Simulation summary

amorphous HfO2 with 6.7 OH/nm², reaction [C4H9S]* + Y(MeCp)3 → MeCp* + [C4H9S]Y(MeCp)2 (Y(MeCp)3 = tris(methylcyclopentadienyl)yttrium) at a full inhibitor layer of butanethiol (bound by BuSH + OH* → C4H9S* + H2O; 3.3 per nm²), in-plane cell area 1.19 nm², pressure of the gas 10 Pa / transition-state theory on rev-vdW-DF2//r²SCAN+rVV10 (remark: not checked against measurements; crowded by its periodic images; from a constrained structure, not a true saddle; one patch of a glass that a learned potential made; with estimated vibrations) / Arrhenius activation energy at 250 °C, relative to the adsorbed state 1.35 eV / common logarithm of the forward reaction rate coefficient (per second, from the adsorbed state) at 250 °C -1.9